At the ωB97M-V/C-PCM//B3LYP-D4 level, the aqueous reaction in which the HO2⁻ anion oxidizes the silicon–tin bond of the SiGeSn model cluster SiF3-SnH3 (microsolvated by 3 additional H2O, c(etchant) = 1 mol/L, oxidation in multiple steps) (remark: this method missed its lab check) shows a Gibbs energy of the seventh transition state relative to the separated reactants (Sn-O forms, Si-Sn breaks, O-O breaks and 3 H transfers, 25 °C) of -36.2 kJ/mol.